Simulation summary

When dissociative electron attachment to gas-phase RuH2F2 yielding F⁻ and RuH2F is calculated with CCSD(T)//ωB97X-D3(BJ) (remark: not checked against measurements; a species has a lower, rearranged form), the thermochemical reaction threshold ΔE(0 K) is 1.57 eV.

When the reaction Mo((CH3)3CN)2(N(CH3)2)2* + O* → Mo(CH3C(CH2)(CH3)N)((CH3)3CN)(N(CH3)2)2* + OH* on Mo(321) is calculated with harmonic transition-state theory on r2SCAN+rVV10//rev-vdW-DF2 (remark: the same calculation in rev-vdW-DF2 missed its lab check on barriers), the 200 °C forward rate constant per site at unit coverages, log10(k/s⁻¹) is -6.8, the 300 °C forward rate constant per site at unit coverages, log10(k/s⁻¹) is -3.7, the 400 °C forward rate constant per site at unit coverages, log10(k/s⁻¹) is -1.5 and the log10(k_rev/s⁻¹) at 300 °C, per site at unit coverages is -7.5.

We ran DFT-LDA on wurtzite AlN with Zr on 6.25% of the cation sites and compensating vacancies on 2.08% of the cation sites ((0001) film at +1% biaxial strain, one quasi-random Al44Zr3N48 cell, single domain) (remark: not checked against measurements) and found that its piezoelectric tensor element e33 is 2.44 C/m², its piezoelectric tensor element e31 is -0.63 C/m², its piezoelectric tensor element e15 is -0.26 C/m² and its effective e31 of a clamped film is -1.65 C/m².

When N on O's site in anatase TiO2 (space group I41/amd) (with the pure elements as reservoirs) is calculated with rev-vdW-DF2 with HSE06 band edges (remark: not checked against measurements), the defect formation energy E^f for a mid-gap Fermi level is 4.39 eV and the favoured charge state with the Fermi energy at the middle of the band gap is 4 e.